First-principles data

LaCuTeS (P21/c), electrons; HSE06 + SOC; thermoelectric power (TEP) at 900 K with doping of 1e+18 per cubic centimetre: -518 μV/K; thermoelectric power (TEP) at 900 K with doping of 1e+19 per cubic centimetre: -371 μV/K; thermoelectric power (TEP) at 900 K with doping of 1e+20 per cubic centimetre: -187 μV/K; thermoelectric power (TEP) at 900 K with doping of 1e+21 per cubic centimetre: -53 μV/K
Cl1 Dy1 H2 O2 (P21/m); r²SCAN+rVV10; average self-force constant of Dy: 228 N/m; average self-force constant of O: 388 N/m; average self-force constant of H: 276 N/m; average self-force constant of Cl: 66 N/m